Bi at the Σ7 (321)[-111] symmetric tilt grain boundary in fcc Cu, substituting on the most open Cu site, one solute atom per 0.96 nm² by r2SCAN (remark: this method missed its lab check) => segregation energy from a substitutional site in bulk Cu (negative if bound) -1.23 eV